Computed values

| Crystal | Space group | Method | Result |
|---|---|---|---|
| Sr2Pt3Ga4Sn | P-4m2, #115 | r2SCAN | Fermi-level DOS including spin-orbit effects 0.46 per eV per atom |
| C4HN7O3 | P2_1/c, #14 | r2SCAN+rVV10 | H–O nearest-neighbor distance 0.99 Å; minimum N–N interatomic distance 1.13 Å; C–N nearest-neighbor distance 1.15 Å; O–N nearest-neighbor distance 1.20 Å |
| BaCa2Mg | I4/mmm, #139 | r2SCAN | number of electrons in occupied 5p states per Ba atom 6.0; band center ε_5p − EF of occupied Ba states -14.07 eV |
| La6C2O2N | C2/m, #12 | r2SCAN | saturation magnetization 0.056 T; spin polarisation P(EF) 6 % |
| HfTi5Ru6 | Immm, #71 | r2SCAN | unscreened plasma energy of the conduction electrons 3.96 eV; lowest principal unscreened plasma frequency 3.79 eV; first (lowest) plasmon energy 10.63 eV; solar absorptance at zero transmittance 44 %; visible transmittance T_vis at a film thickness of 10 nm 11 %; spectral width of the hyperbolic regime 0.00 eV |
| Ba3Ca3Cr2N8 | P2_12_12_1, #19 | r2SCAN | computed Eg^dir 1.92 eV |
| LaZnIn2 | Cmcm, #63 | r2SCAN | CIELAB lightness L* 82; CIE a* -1; color parameter b* 0.00; C* 1 |
| NiAuO2 | P63/mmc | r2SCAN+U | average QTAIM charge of Ni 1.41 e; average QTAIM charge of Au 0.59 e; average QTAIM charge of O -1.00 e |
| Mg2(BO3)F | R-3c, #167 | r2SCAN | electron band mass 0.62 m0 |
| InZrI6 | C2 | r2SCAN+rVV10 | valence band DOS mass 6.1 m0; VB effective density of states at 300 K 3.7e+20 cm⁻³; ΔE to next VB (same spin) 1.35 eV |
| Ni5CoTe12 | C2/m, #12 | r2SCAN+rVV10 | PDOS(EF) of nickel 3d orbitals per eV per atom of Ni 0.46; PDOS(EF) of cobalt 3d orbitals per eV per atom of Co 0.40; PDOS(EF) of tellurium 5s orbitals per eV per atom of Te 0.016; PDOS(EF) of tellurium 5p orbitals per eV per atom of Te 0.47 |
| BiScWO6 | P-31c, #163 | HSE06 | computed Eg^dir 3.12 eV; computed band gap in the presence of spin-orbit coupling 2.22 eV; computed lowest direct energy gap with spin–orbit effects 2.66 eV |
| Y2RuIn8 | P4/mmm, #123 | r2SCAN | average Bader volume per Y atom 17.1 Å3; average Bader volume per Ru atom 21.5 Å3; average Bader volume per In atom 25.3 Å3 |
| ScZnAlGe2 | P3m1, #156 | r2SCAN | number of electrons in occupied 4s states per Ge atom 1.4; band center ε_4s − EF of occupied Ge states -9.31 eV; number of electrons in occupied 4p states per Ge atom 3.5; band center ε_4p − EF of occupied Ge states -3.25 eV |
| Zr3NiPt2Ga2Al | Amm2, #38 | r2SCAN | second-order elastic constant C44 82.2 GPa; second-order elastic constant C55 97.2 GPa; second-order elastic constant C66 95.1 GPa |
| Zn2GaAl5 | Cmcm | r2SCAN | unsigned quadrupole coupling constant (QCC) of Ga 9.63 MHz; Ga NQR frequency ν_NQR (highest line) 4.83 MHz |